Calculated properties

Task: estimate the HSE06 ΔSCF on r2SCAN+rVV10 geometries result for an O atom (bonded to C, and to Hf of the surface) of intact adsorbed acetic acid on pristine (001) facet of m-HfO₂ (0.95 nm⁻² coverage) (remark: not checked against measurements; the surface is metastable, as it has a lower form; at best metastable, as a reacted form is lower; a bond of the surface opens).
Answer: chemical shift ΔE_b of the oxygen 1s binding energy relative to oxygen bonded to carbon in AcOH vapour -0.95 eV

Q: What does r2SCAN ΔSCF give for a Se_O center in monoclinic ZnGaInO₄ [P2/m, no. 10] (Ga and Zn ordered in rows, charge 0, on the O site with 1 Ga at 1.94 Å and 3 In at 2.21 to 2.23 Å, atom: O with 2 Ga at 1.90 to 1.92 Å and 2 Zn at 2.05 Å, 4.2 Å from the defect) (remark: such values missed their lab check)?
A: The O 1s XPS chemical shift vs. the equivalent site in the defect-free crystal is 0.32 eV, the O 1s core-level binding energy shift relative to the average over O sites in the perfect crystal is 0.39 eV, the initial-state term of ΔE_B(O 1s) (defective minus perfect crystal, same site) is 0.28 eV and the screening contribution to the O 1s binding-energy shift with respect to the corresponding site in the pristine crystal is 0.04 eV.

Task: estimate the r2SCAN ΔSCF result for a random atom in amorphous oxide of In and Zn in the atomic ratio 1:1 (no defects introduced) (remark: not checked against measurements; a learned potential made the glass).
Answer: ΔE_B(O 1s) relative to the O average in the defect-free film (mean of 32 sites) -0.03 eV, XPS binding-energy shift of O 1s from the oxygen average in the defect-free film (lowest value among 32 sites) -0.39 eV, O 1s binding energy minus its mean over O atoms in the defect-free film, highest of 32 sites 0.49 eV, 1σ spread of the O 1s core-level binding-energy shift over 32 sites 0.27 eV, O 1s core-level binding energy shift relative to the O average in the defect-free film, averaged over the 10 sites bonded to 2 In and 2 Zn 0.16 eV and O 1s core-level binding energy shift relative to the O average in the defect-free film, averaged over the 9 sites bonded to 3 In and 1 Zn -0.13 eV

Task: estimate the r2SCAN ΔSCF on r2SCAN+rVV10 geometries result for an O atom (in CH2O2; bonded to H and C; donating an H bond to O) of reacted HCOOH (turned into C2H5O2 (with CH3 from the slab, on Si)) on amorphous SiO2 with 2.1 OSiMe3 and 2.1 OH per nm² (0.69 nm⁻² coverage) (remark: not checked against measurements; one small patch, and a learned potential made the glass; the surface is metastable, as it has a lower form; other products may be lower).
Answer: O 1s core-level shift (CLS) from the O with H and C as bonded neighbors in an isolated HCOOH molecule -3.36 eV, initial-state part of the O 1s shift (relative to O bonded to H and C in gaseous HCOOH) -2.18 eV and final-state (screening) part of the O 1s shift (relative to O bonded to H and C in gaseous HCOOH) -1.18 eV